DFT results

Sc$_{6}$Ag$_{5}$Bi (C2/m) by hybrid DFT (HSE06) => average DOS within approximately ±0.4 eV of the Fermi level 0.577 states/eV per atom
RbGeO6I (P312), neutral Ge interstitial, 27-atom cell by hybrid DFT (HSE06) => largest host-atom relaxation distance 2.287 Å
Au$_{6}$Si (P4/mmm), Cu on the Au site (site 2 of 3), 1 out of 24 by DFT-PBEsol => substitutional energy -0.01 eV
CsYIn$_{2}$Br$_{6}$ (R3), Cl on the Br site (site 1 of 2), 1 out of 18 by DFT-PBEsol => substitutional energy -0.31 eV
Hf2TiSe6 (P-31m), sheet, 4 layers by MS1 => E$_{vac}$ − E$_{VBM}$ 5.53 eV
Co8Li3ZnGe4 (I4/mmm) by DFT (r2SCAN) => cell volume per atom 11.2 Å^3/atom
stannite Cu$_{2}$HgSiTe$_{4}$, (100) facet, film thickness 6.1 Å by DFT-PBEsol => CBM depth below vacuum 4.24 eV
Ti$_{6}$Ga$_{2}$C (P$\bar{6}$2m) by DFT (r2SCAN) => average DOS within approximately ±0.4 eV of the Fermi level 0.760 states/eV per atom